Calculated properties

With MACE-MPA-0 (machine-learned potential), we obtain for the (10-10) surface plane of NbRuCo (space group P6_3/mmc) (14.5 Å thin film) a γ_surf of 2.50 J m⁻².